First-principles data

| Crystal | Symmetry | Case | Theory | Remark | Result |
|---|---|---|---|---|---|
| Al2 Ca3 Se6 | R3 | - | HSE06 | - | mass density 3.371 g/cc; average distance from each atom to its closest neighbor 2.505 Å; a-axis length 7.404 Å; c-axis lattice parameter 20.17 Å; mean interatomic distance between calcium and its 4 nearest neighbouring atoms 2.832 Å |
| As1 Cu1 Zn1 | Cmcm | - | LDA | - | density of electronic states g(E) within roughly 0.2 eV on either side of the Fermi level 0.322 states/eV per atom |
| Fe2 Ge1 Si1 Y1 | I4mm | - | LDA | doubtful | magnetic moment 0.0 μB/atom |
| B6 Ge1 | R-3m | - | SCAN+rVV10 | - | heat of formation 0.1 eV/atom |
| F6 K1 Li5 | C2/m | - | AFQMC | - | atomisation energy per atom 4.228 eV/atom |
| ordered Mn2Ga0.5Al0.5 | Cmmm | (001) plane strained biaxially by -2.4% | r²SCAN | - | lowest q = 0 optical phonon frequency ν_opt (minus sign if imaginary) 208.2 cm⁻¹ |
| Al1 Au2 F6 Na1 | R-3 | lattice fixed to that of NaAg2AlF6 | r²SCAN | without LO-TO splitting | top zone-centre optical mode 575 cm⁻¹ |
| Co1 Ni1 Ru1 W1 | Pmmm | (001) plane strained biaxially by +3% | HSE06 | - | density of electronic states g(E) within roughly 0.2 eV on either side of the Fermi level 0.439 states/eV per atom; spin polarisation near the Fermi level 19.69 %; maximum local spin moment 2.024 μ_B; strain energy 22.11 meV/atom; mean in-plane stress σ_∥ (positive = tensile) 9.001 GPa |